Computed values

Compound	Symmetry	Method	Remark	Result
Fe2Co5Ni2Pd3	C2/m	PBEsol	-	average nearest-neighbor distance around Ni (CN = 12) 2.529 Å; average nearest-neighbor distance around Pd (CN = 12) 2.581 Å
Pt2Ni3Si2	C2/m	r2SCAN	-	average nearest-neighbor distance around Ni (CN = 12) 2.592 Å
Fe2PtCo5Ni	Cm	PBEsol	-	average nearest-neighbor distance around Ni (CN = 12) 2.477 Å; average nearest-neighbor distance around Co (CN = 12) 2.505 Å
RuCoNi3Ag3	P1	PBEsol	-	average nearest-neighbor distance around Ni (CN = 12) 2.582 Å
Pt2Co3NiCu6	Cm	r2SCAN	-	average nearest-neighbor distance around Ni (CN = 12) 2.569 Å; average nearest-neighbor distance around Co (CN = 12) 2.567 Å
MnPd4Cu2Ni2	Imm2	PBEsol	-	average nearest-neighbor distance around Ni (CN = 12) 2.606 Å
Mn2FePtNi8	Cm	r2SCAN	-	average nearest-neighbor distance around Ni (CN = 12) 2.536 Å
Ru5NiIr5Co	Imm2	r2SCAN	-	average nearest-neighbor distance around Ni (CN = 12) 2.659 Å
VCo2Ni3	Cm	r2SCAN	doubtful	average nearest-neighbor distance around Ni (CN = 12) 2.490 Å; average nearest-neighbor distance around Co (CN = 12) 2.491 Å
PtCoNiCu3	Cm	r2SCAN	-	average nearest-neighbor distance around Ni (CN = 12) 2.559 Å; average nearest-neighbor distance around Co (CN = 12) 2.562 Å
Ir2Rh3NiPt	P-1	r2SCAN	-	average nearest-neighbor distance around Ni (CN = 12) 2.671 Å
Mn3Fe6Co2Ni4	P-1	PBEsol	doubtful	average nearest-neighbor distance around Ni (CN = 12) 2.451 Å